First-principles data

When monoclinic CsMoP2O7 (No. 14) is calculated with r²SCAN+U, the density is 4.00 g/cm³.

When orthorhombic Sc2TiO5 (No. 36) is calculated with DFT (r2SCAN), the mean Bader charge (Sc) is 2.10 e, the mean Bader charge (Ti) is 2.34 e and the mean Bader charge (O) is -1.31 e.

We ran r²SCAN shifted to the HSE06 gap on LaSeF (P-6m2) and found that its calculated onset above band gap is 0.05 eV, its onset of direct absorption at 10 per μm is 3.51 eV, its direct absorption at 589 nm is 0.00 per μm and its efficiency of an ideal solar cell 0.5 μm thick by direct absorption is 17.2 %.

When rhombohedral NiPdTe6 (No. 148) is calculated with r²SCAN+rVV10 (remark: metallic, and in good metals electrons carry most of the heat), the bulk over shear modulus is 2.81, the longitudinal sound speed is 3.64 km/s, the transverse sound speed is 1.79 km/s, the mean sound speed is 2.01 km/s, the Debye temperature is 206 K and the minimum lattice thermal conductivity is 0.47 W/(m K).

When tetragonal V5MoCr4 (No. 123) is calculated with DFT (r2SCAN), the shear modulus is 64.7 GPa, the Young's modulus is 169 GPa, the Poisson ratio is 0.31, the density is 7.09 g/cm³, the hydrostatic bulk modulus is 145 GPa and the universal anisotropy index is 1.0.

We ran r²SCAN+U on rhombohedral RbNi(SeO4)2 (No. 148) and found that its nearest neighbours (Se–O) is 1.62 Å, its nearest neighbours (Ni–O) is 1.96 Å and its nearest neighbours (Rb–O) is 3.00 Å.

When Sc2ZnIn (P4/mmm) is calculated with DFT (r2SCAN), the volume is 20.5 Å³/atom.

We ran hybrid DFT (HSE06) on orthorhombic NaBaGaSe3 (No. 62) and found that its calculated band gap is 2.75 eV.